| Formula | Space group | System | Method | Remark | Surface energy [J/m²] |
|---|---|---|---|---|---|
| titanium vanadium nitride Ti5VN6 | C2/m | (100) face, film thickness 12.6 Å | PET-OMat-S (machine-learned potential) | - | 0.97 |
| Al3B2P5 | Imm2 | (100) face, film thickness 3.6 Å | DFT (PBE) | - | 0.65 |
| ordered PdSi0.5Ge0.5 | Pmc2_1 | (010) face, film thickness 6.2 Å | PET-OMat-S (machine-learned potential) | - | 1.32 |
| SbBN2 | R3m | (11-20) face, film thickness 5.8 Å | MACE-MPA-0 (machine-learned potential) | doubtful: the cells may differ in a second way, such as a distortion that only some of them made, so their differences needn't come from the stated change | -1.63 |
| Co2PtAl intermetallic | I4/mmm | (100) face, film thickness 9.1 Å | EAM (force field) | - | 1.94 |
| LaYSc2O6 | Cm | (010) surface, 5.1 Å film | DFT (PBEsol) | doubtful: it includes the strain energy of another functional's geometry | 1.43 |
| marcasite-type NiSb2 | - | (010) face, film thickness 15.7 Å | DFT (PBEsol) | - | 0.98 |
| TaSiC2 | R3m | (11-20) face, film thickness 6.4 Å | DFT (PBE) | - | 1.79 |
| HfZrSi2 | Pmc21 | (010) surface, 15.9 Å film | DFT (PBEsol) | doubtful: it includes the strain energy of another functional's geometry | 2.54 |
| cobalt gold silicide CoAuSi2 | Pmn2_1 | (100) face, film thickness 3.5 Å | DFT (PBEsol) | - | 1.43 |
| lutetium tantalum oxide LuTaO4 | P2/c | (001) face, film thickness 10.5 Å | DFT (PBEsol) | doubtful: it includes the strain energy of another functional's geometry | 1.45 |
| SnSiO4 | C2221 | (110) surface, 10.2 Å film | MACE-MPA-0+D3(BJ) (machine-learned potential) | - | 0.53 |
| ZrTiSi4 | Amm2 | (010) surface, 5.4 Å film | r2SCAN meta-GGA | - | 2.12 |
| FeB-type TiSi | - | (100) face, film thickness 6.5 Å | r2SCAN meta-GGA | doubtful: it includes the strain energy of another functional's geometry | 2.40 |
| ordered CdS0.5Se0.5 | R3m | (11-20) face, film thickness 6.3 Å | PET-OMat-S (machine-learned potential) | - | 0.32 |
| TiAl4 | C2/m | (100) surface, 3.6 Å film | DFT-LDA | doubtful: it includes the strain energy of another functional's geometry | 1.68 |
| zirconium titanium oxide ZrTi2O | Cmmm | (100) face, film thickness 11.7 Å | r2SCAN meta-GGA | - | 1.95 |
| C54 TiGe2 | Fddd | (010) face, film thickness 10.7 Å | WC | doubtful: it includes the strain energy of another functional's geometry | 1.54 |
| HfSiC2 | P3m1 | (11-20) face, film thickness 8.4 Å | PW91 | doubtful: it includes the strain energy of another functional's geometry | 1.33 |
| ordered Sn0.5Ge0.5Te | Cm | (010) face, film thickness 8.6 Å | DFT (PBEsol) | - | 0.32 |
| pyrite FeS2 | Pa-3 | (001) surface, 5.3 Å film | PW91 | doubtful: it includes the strain energy of another functional's geometry | 1.05 |
| BaZnAsF | P4/nmm | (100) face, film thickness 6.3 Å | DFT (PBEsol) | - | 0.68 |
| NaCl-type LuBi | - | (001) face, film thickness 18.4 Å | vdW-DF-cx | - | 0.73 |
| Ga2AlAs3 | P3m1 | (11-20) surface, 4.1 Å film | PET-MAD-S 1.6 (machine-learned potential) | - | 0.60 |
| ZnSiN2 | R3m | (11-20) face, film thickness 9.2 Å | PET-OMAD-S (machine-learned potential) | - | 1.15 |
| rock-salt YS | Fm-3m | (001) surface, 8.3 Å film | r²SCAN+rVV10 | doubtful: it includes the strain energy of another functional's geometry | 0.81 |
| B20 MnSi | - | (001) face, film thickness 9.0 Å | SevenNet-0 (machine-learned potential) | - | 1.80 |
| YAlSi | Cmcm | (110) surface, 7.5 Å film | DFT (PBE) | - | 1.41 |
| InBAlAs3 | Imm2 | (100) face, film thickness 7.6 Å | DFT (PBEsol) | - | 0.61 |
| tetragonal SiS2 | I-42d | (110) surface, 12.0 Å film | r2SCAN meta-GGA | doubtful: it includes the strain energy of another functional's geometry | 0.66 |
| B1 ZnO | - | (001) face, film thickness 8.5 Å | DFT (PBEsol) | - | 0.75 |
| Fe2Ni2AsP | R-3m | (11-20) surface, 3.7 Å film | PW91 | doubtful: it includes the strain energy of another functional's geometry | 1.27 |